DFT results

[r²SCAN] Au2ZnAl6 (Immm): reflectivity at 450 nm = 56 %, reflectivity at 550 nm = 39 %, reflectivity at 633 nm = 31 %, reflectivity at 650 nm = 30 %
[r²SCAN] La8RuAg2 (C2/m): reflectivity at 450 nm = 57 %, reflectivity at 550 nm = 62 %, reflectivity at 633 nm = 63 %, reflectivity at 650 nm = 63 %
[r²SCAN] Ba2Au3In (Fmmm): reflectivity at 450 nm = 48 %, reflectivity at 550 nm = 55 %, reflectivity at 633 nm = 55 %, reflectivity at 650 nm = 55 %
[r²SCAN] MgRuIn2 (Cmcm): reflectivity at 450 nm = 45 %, reflectivity at 550 nm = 48 %, reflectivity at 633 nm = 55 %, reflectivity at 650 nm = 56 %
[r²SCAN] YFePd6 (P4/mmm): reflectivity at 450 nm = 58 %, reflectivity at 550 nm = 52 %, reflectivity at 633 nm = 50 %, reflectivity at 650 nm = 51 %
[r²SCAN] AgAu6Zn5 (Cmmm): reflectivity at 450 nm = 64 %, reflectivity at 550 nm = 65 %, reflectivity at 633 nm = 82 %, reflectivity at 650 nm = 85 %
[r²SCAN] CoAuAl2 (P4/mmm): reflectivity at 450 nm = 53 %, reflectivity at 550 nm = 50 %, reflectivity at 633 nm = 55 %, reflectivity at 650 nm = 55 %
[r²SCAN] Sc2Ir12Si7 (P-6): reflectivity at 450 nm = 50 %, reflectivity at 550 nm = 53 %, reflectivity at 633 nm = 53 %, reflectivity at 650 nm = 54 %
[r²SCAN] SmRu3B2 (P6/mmm): reflectivity at 450 nm = 44 %, reflectivity at 550 nm = 43 %, reflectivity at 633 nm = 57 %, reflectivity at 650 nm = 59 %
[r²SCAN] ScZr5Zn4 (P4/mmm): reflectivity at 450 nm = 55 %, reflectivity at 550 nm = 57 %, reflectivity at 633 nm = 56 %, reflectivity at 650 nm = 55 %
[r²SCAN] La4Ag3Si (P4/mmm): reflectivity at 450 nm = 46 %, reflectivity at 550 nm = 54 %, reflectivity at 633 nm = 50 %, reflectivity at 650 nm = 49 %
[r²SCAN] Th7Rh3 (P6_3mc): reflectivity at 450 nm = 60 %, reflectivity at 550 nm = 68 %, reflectivity at 633 nm = 71 %, reflectivity at 650 nm = 72 %
[r²SCAN] V5Cr4Fe (P4/mmm): reflectivity at 450 nm = 58 %, reflectivity at 550 nm = 54 %, reflectivity at 633 nm = 51 %, reflectivity at 650 nm = 51 %
[r²SCAN] HfNb2Pd (P4mm): reflectivity at 450 nm = 56 %, reflectivity at 550 nm = 62 %, reflectivity at 633 nm = 65 %, reflectivity at 650 nm = 64 %
[r²SCAN+rVV10] Y8AsP3Te3 (R-3m): reflectivity at 450 nm = 30 %, reflectivity at 550 nm = 24 %, reflectivity at 633 nm = 24 %, reflectivity at 650 nm = 24 %
[r²SCAN] trinickel phosphide (Cmcm): reflectivity at 450 nm = 45 %, reflectivity at 550 nm = 51 %, reflectivity at 633 nm = 56 %, reflectivity at 650 nm = 57 %
[r²SCAN] La6Ni2Al (Immm): reflectivity at 450 nm = 56 %, reflectivity at 550 nm = 60 %, reflectivity at 633 nm = 61 %, reflectivity at 650 nm = 61 %
[r²SCAN] Ni9IrGa2 (P4/mmm): reflectivity at 450 nm = 63 %, reflectivity at 550 nm = 67 %, reflectivity at 633 nm = 68 %, reflectivity at 650 nm = 68 %
[r²SCAN] La2NiGa8 (P4/mmm): reflectivity at 450 nm = 66 %, reflectivity at 550 nm = 69 %, reflectivity at 633 nm = 67 %, reflectivity at 650 nm = 67 %
[r²SCAN] ZrNi4Ge2 (P4_2/mnm): reflectivity at 450 nm = 46 %, reflectivity at 550 nm = 51 %, reflectivity at 633 nm = 58 %, reflectivity at 650 nm = 59 %
[r²SCAN+rVV10] AgNb2Se4 (P3m1): reflectivity at 450 nm = 42 %, reflectivity at 550 nm = 40 %, reflectivity at 633 nm = 34 %, reflectivity at 650 nm = 33 %
[r²SCAN] Ba2Au5Ge2 (P4/mmm): reflectivity at 450 nm = 32 %, reflectivity at 550 nm = 47 %, reflectivity at 633 nm = 51 %, reflectivity at 650 nm = 51 %
[r²SCAN] PdAg5Au4 (P4/mmm): reflectivity at 450 nm = 47 %, reflectivity at 550 nm = 75 %, reflectivity at 633 nm = 81 %, reflectivity at 650 nm = 82 %
[r²SCAN] LaPd8Au4 (I4/mmm): reflectivity at 450 nm = 51 %, reflectivity at 550 nm = 55 %, reflectivity at 633 nm = 56 %, reflectivity at 650 nm = 56 %
[r²SCAN] LaPdAl (P-62m): reflectivity at 450 nm = 47 %, reflectivity at 550 nm = 58 %, reflectivity at 633 nm = 53 %, reflectivity at 650 nm = 54 %
[r²SCAN] MgV2Rh3 (P4/mmm): reflectivity at 450 nm = 59 %, reflectivity at 550 nm = 58 %, reflectivity at 633 nm = 61 %, reflectivity at 650 nm = 61 %
[r²SCAN] Tl6SeO12 (R-3): reflectivity at 450 nm = 20 %, reflectivity at 550 nm = 20 %, reflectivity at 633 nm = 20 %, reflectivity at 650 nm = 20 %
[r²SCAN] NiCuBi (P4/nmm): reflectivity at 450 nm = 47 %, reflectivity at 550 nm = 58 %, reflectivity at 633 nm = 56 %, reflectivity at 650 nm = 55 %
[r²SCAN] HfTi5C5 (C2/m): reflectivity at 450 nm = 43 %, reflectivity at 550 nm = 44 %, reflectivity at 633 nm = 50 %, reflectivity at 650 nm = 51 %
[r²SCAN] SrMgCu4 (F-43m): reflectivity at 450 nm = 51 %, reflectivity at 550 nm = 65 %, reflectivity at 633 nm = 70 %, reflectivity at 650 nm = 71 %
[r²SCAN] Sr3AuGa3Ge2 (P-62m): reflectivity at 450 nm = 52 %, reflectivity at 550 nm = 63 %, reflectivity at 633 nm = 64 %, reflectivity at 650 nm = 63 %
[r²SCAN] Ag2Au3Ga (C2/c): reflectivity at 450 nm = 57 %, reflectivity at 550 nm = 81 %, reflectivity at 633 nm = 85 %, reflectivity at 650 nm = 85 %